Simulation summary

Within rev-vdW-DF2//r2SCAN+rVV10, the ligand transfer F* + BI3 → I* + BFI2, which hands I to a top Zn atom (originally bonded to 4 F and 1 O) on fluorinated hexagonal wurtzite (P6_3mc) ZnO(10-10) with 11.9 F/nm² (cell area 1.34 nm²) (remark: not checked against measurements; the product has a lower form; the surface is metastable, as it has a lower form) is found to have a ΔE_rxn (separated reactants → separated products) of -0.66 eV and a product desorption energy of 0.59 eV.
Within LAK on r2SCAN geometries, an In atom (bonded to 6 O; 2.60 Å from the defect) at an O vacancy holding two H (charge +2; as one H on metal and a hydroxyl; the missing O was bonded to 2 In and 2 Zn; nearest metals In at 2.1 Å, Zn at 2.1 Å, Zn at 2.4 Å, In at 2.8 Å and Zn at 3.0 Å) in amorphous In-Zn-O with In:Zn = 1:2 (remark: such values missed their lab check, which had only other elements; a learned potential made the glass) is found to have a ¹¹⁵In nuclear quadrupole coupling constant (C_Q) of -199 MHz.
Within HSE06 ΔSCF on r2SCAN+rVV10 geometries, an O atom (in CH3AlClO3; bonded to 2 O; accepting an H bond from O) of the adsorbed product of the step O-AlMeCl* + O3 → O-AlCl(OOOMe)* (earlier: AlMe2Cl monomer binds at O-H and loses Me as CH4) on hydroxylated α-Al2O3(0001) surface with 15.3 bridging OH groups per nm² (surface coverage 0.73 nm⁻²) (remark: not checked against measurements; the product may have lower forms; less sure, as electrons probably drifted into a level that the hole pulls down) is found to have an O 1s CLS vs. O bonded to 2 O in gas-phase O3 of -8.71 eV.
Within DD-PBE0 on HSE06 geometries, Al on C's site next to Be on C's site in C (space group Fd-3m) (charge +1, spin 1, about C3v symmetry, nucleus: C with 4 C at 1.53 to 1.55 Å, 2.42 Å from the atom with the most spin, mean of 3 alike) is found to have an isotropic HFCC for ¹³C of 6.22 MHz, a dipolar ¹³C hyperfine coupling constant T (A∥ = a_iso + 2T) of 2.03 MHz and a Voronoi spin population of the atom of 0.028 electrons.
The band of the Si-O stretch of O bonded to Ru and Si (the higher in wavenumber of 2 such; one mode per cell) at the reacting site after the step O-H* + O-Ru(C5H5)* → (O)2Ru* + CpH (earlier: RuCp2 binds at O-H and loses Cp as CpH) on a-SiO2 surface at a coverage of 4.1 OH/nm² (simulation cell of 1.5 nm²) was studied in r2SCAN+rVV10 (remark: not checked against measurements; one small patch, and a learned potential made the glass; the product may have lower forms), where its IR intensity per cell with the field normal to the surface equals 160 km/mol.
Within DD-PBE0 on HSE06 geometries, Te on O's site in monoclinic ZrO2 (space group P21/c) (charge +1, spin 1/2, on the O site with 3 Zr at a mean 2.09 Å, about C1 symmetry, nucleus: O with 4 Zr at 2.18 to 2.30 Å and 1 O at 2.51 Å, 2.88 Å from the atom with the most spin) (remark: this charge is never the stable one) is found to have a Fermi contact hyperfine coupling a_iso of ¹⁷O of -27.2 MHz, a ¹⁷O dipolar hyperfine coupling T (A∥ = a_iso + 2T) of -6.90 MHz and a Voronoi spin population of the atom of 0.053 electrons.
Ta on Cd's site in zinc-blende CdTe (space group F-43m) (net spin 1 μB at charge +2 and 2 μB at charge +1) was studied in HSE06 + one-dimensional multiphonon theory (remark: other routes probably dominate; such values missed their lab check badly, and real capture can be far faster), where its direct NMP hole capture cross section, 450 K, charge state +1 equals 3.5e-22 cm², its C_p (300 K, direct multiphonon capture, defect charge q = +1 before capture) equals 1.8e-15 cm³/s and its E_a(σ_p) near 300 K, q = +1 before capture equals 0.07 eV.
Within HSE06-D3(BJ)//r2SCAN+rVV10, the etch reaction LaCl3(s) + 2 HBr(g) → LaClBr2(g) + 2 HCl(g) of bulk LaCl3 (space group P63/m) (remark: only r2SCAN+rVV10 has a lab check's verdict) is found to have an overall reaction energy per atom removed of 3.50 eV.
Within DFT (PBEsol), the band of the antisymmetric N-H stretch of hydrogen-bonded NH2 bonded to Ga (one mode per cell) at the reacting site after the step N-H* + SiMe3(NMe2) → N-SiMe3* + HNMe2 on GaN(10-10) with 1 ML NH2 atop surface Ga and 1 ML H atop surface N (one per site) (simulation cell of 1.0 nm²) (remark: not checked against measurements; another conformer than in r2SCAN+rVV10; the product may have lower forms; rough, from few k-points) is found to have an I_IR per cell (in-plane, x + y) of 110 km/mol.
Strontium on the hafnium site (Sr_Hf) in o-hafnia (space group #29) (charge -1, spin 1/2, about C1 symmetry, nucleus: Hf with 7 O at 2.01 to 2.32 Å, 2.08 Å from the atom with the most spin) was studied in r2SCAN on HSE06 geometries (remark: this charge is never the stable one; the electron may be partly the host's own; the isotropic part lacks core polarization), where its isotropic component of the ¹⁷⁷Hf hyperfine tensor equals -21.4 MHz and its ¹⁷⁷Hf anisotropic hyperfine parameter b (A∥ = a + 2b) equals -0.85 MHz.
Within DD-PBE0 on r2SCAN geometries, an additional Ag atom in phosphosilicate glass (PSG) containing one P atom for every eight Si atoms (total cell charge 0, mean over cells of the lowest-energy site) (remark: not checked against measurements; the glass is a bond-switching model) is found to have a solution energy referenced to the isolated Ag atom of 0.20 eV.
Within r2SCAN+rVV10, antipolar orthorhombic Pbca HfO2 with a barium cation fraction of 6.25% and a compensating oxygen-vacancy concentration of 3.12% of O sites (on a (111) polar-phase template at +2% epitaxial strain, in its own energetically favored orientation, one Hf30Ba2O62 quasirandom configuration) is found to have an average Bader charge per Ba atom of 1.54 e, an average Bader charge per Hf atom of 2.72 e and an average Bader charge per O atom of -1.37 e.
The recoil ejection of SiH from the surface of 4H-SiC(0001) with one H on each top Si atom (kick 50° from the outward normal at a random open azimuth to the group SiH as a whole, which has 3 Si-C bonds to the surface and whose Si lies 1.49 Å below the highest atom, 0.98 nm² cell at 0 K) was studied in DFT (r2SCAN) (remark: Bader's method divides the host's own bonds unreliably), where its atoms-in-molecules (AIM) charge on the kicked Si before the impulse equals 2.69 e and its average QTAIM charge of the C atoms directly bonded to it before the impulse equals -2.73 e.
Within DFT (r2SCAN), tetragonal BTO (BaTiO3) (space group #99) (tetragonal perovskite cell, [111] tension, otherwise stress-free) (remark: in r2SCAN the structure is unstable, or nearly so, even before it's strained) is found to have a strain energy at 1% tensile strain of -1.7 meV per atom, a strain energy at 1.38% tensile strain of -1.2 meV per atom, a strain energy at 1.75% tensile strain of -0.5 meV per atom, a strain energy at 2.5% tensile strain of 1.7 meV per atom, a strain energy at 5% tensile strain of 14.7 meV per atom and a strain energy at 7.5% tensile strain of 34.8 meV per atom.
An O atom (neighbours Zn at 1.87 Å (which has 4 O), Ga at 1.91 Å (3 O), Zn at 2.00 Å (4 O), Zn at 2.14 Å (5 O); 2.58 Å from the defect) at an O vacancy holding one H (charge -1; as H on metal; the missing O was bonded to 1 Ga and 3 Zn; nearest metals Zn at 1.7 Å, Ga at 1.9 Å, Zn at 1.9 Å, Zn at 2.0 Å and Zn at 3.5 Å) in amorphous Ga-Zn-O with Ga:Zn = 1:2 was studied in DFT (r2SCAN) (remark: such values missed their lab check; a learned potential made the glass; it may ionize in a larger cell; metals trap two of the electrons, and in HSE06 such forms are almost never as stable as charge +1), where its ¹⁷O quadrupolar coupling constant C_Q equals -3.19 MHz and its asymmetry parameter of the nuclear quadrupole interaction equals 0.81.
The reaction AsH2C(CH3)3(g) → AsHC(CH3)3* + H* (dissociative adsorption) at two atoms of one trimer (bare As and bare As) on bare InAs(111)B surface in its (2×2) phase (surface supercell of 1.92 nm²) was studied in rev-vdW-DF2//r2SCAN+rVV10 (remark: r2SCAN+rVV10 missed its lab check on barriers), where its energy barrier measured from the adsorbed state equals 1.71 eV, its apparent activation energy (TS relative to the separated reactants) equals 1.28 eV, its reverse activation energy equals 1.56 eV and its overall energy barrier (largest rise from any state to a later one) equals 1.71 eV.